Ta$_{4}$MnSi$_{3}$ (I4/mcm, No. 140) was studied in r2SCAN, where its mean Ta Bader volume equals 14.8 Å^3, its mean Mn Bader volume equals 11.8 Å^3 and its mean Si Bader volume equals 16.5 Å^3. Within r2SCAN, NbNiZn (Pmma) is found to have a mean Nb Bader volume of 14.2 Å^3, a mean Ni Bader volume of 13.0 Å^3 and a mean Zn Bader volume of 14.4 Å^3. Y$_{6}$BiP$_{2}$S$_{3}$ (C2/m, No. 12) was studied in r2SCAN, where its mean Y Bader volume equals 15.7 Å^3, its mean Bi Bader volume equals 38.4 Å^3, its mean P Bader volume equals 31.1 Å^3 and its mean S Bader volume equals 29.1 Å^3. Fr$_{2}$PaF$_{6}$ (P-3m1, No. 164) was studied in r2SCAN, where its mean Fr Bader volume equals 39.1 Å^3, its mean Pa Bader volume equals 17.9 Å^3 and its mean F Bader volume equals 17.4 Å^3. Y$_{2}$Pd$_{3}$ZnSi$_{4}$ (P-4m2, No. 115) was studied in r2SCAN, where its mean Y Bader volume equals 15.3 Å^3, its mean Pd Bader volume equals 20.9 Å^3, its mean Zn Bader volume equals 14.2 Å^3 and its mean Si Bader volume equals 15.8 Å^3. Ag$_{2}$GaCrF$_{8}$ (Cmmm, No. 65) was studied in r2SCAN+U, where its mean Ag Bader volume equals 18.9 Å^3, its mean Ga Bader volume equals 6.8 Å^3, its mean Cr Bader volume equals 7.8 Å^3 and its mean F Bader volume equals 14.6 Å^3. Within r2SCAN, ErRhIn (P-62m, No. 189) is found to have a mean Er Bader volume of 16.1 Å^3, a mean Rh Bader volume of 24.4 Å^3 and a mean In Bader volume of 21.3 Å^3. Mg$_{3}$CuZn$_{2}$ (Cmmm, No. 65) was studied in r2SCAN, where its mean Mg Bader volume equals 6.2 Å^3, its mean Cu Bader volume equals 26.9 Å^3 and its mean Zn Bader volume equals 26.9 Å^3. RuPd$_{12}$Pt$_{3}$ (P4/mmm, No. 123) was studied in r2SCAN, where its mean Ru Bader volume equals 14.4 Å^3, its mean Pd Bader volume equals 14.5 Å^3 and its mean Pt Bader volume equals 17.0 Å^3. Within r2SCAN, Pd$_{7}$Pt$_{4}$Cu (P-3m1, No. 164) is found to have a mean Pd Bader volume of 14.5 Å^3, a mean Pt Bader volume of 16.0 Å^3 and a mean Cu Bader volume of 11.6 Å^3. Within r2SCAN, MoPd$_{6}$Cu (P4/mmm, No. 123) is found to have a mean Mo Bader volume of 13.2 Å^3, a mean Pd Bader volume of 15.2 Å^3 and a mean Cu Bader volume of 11.7 Å^3. strontium sulfate (SrSO$_{4}$) (Pnma, No. 62) was studied in r2SCAN, where its mean Sr Bader volume equals 17.0 Å^3, its mean S Bader volume equals 3.4 Å^3 and its mean O Bader volume equals 15.9 Å^3.